aluminum-doped 4H-SiC with a doping concentration of 10^20 cm⁻³, grown at 2100 °C and anion share 1 by VASP (PBEsol with hybrid band edges) → log₁₀ of the hole density in cm⁻³ 17.60, acceptor level measured from the valence-band edge 0.354 eV, supersaturation expressed as a chemical potential difference -0.183 eV